* α-cristobalite SiO2(101) surface with 4.9 single silanols/nm², etch step (*CH2)(*O)2SiF + HF(g) + HF(g) → (*CH2)(*O)SiF2 + *OH + HF(g) (HF breaking the Si-O back bond, with a second HF as the proton's relay; CH2 in place of one of the site's O neighbours), 1.63 nm² cell: RPBE//r²SCAN+rVV10 (remark: not checked against measurements; a better way to the gas may need less) desorption energy of the gaseous product 0.26 eV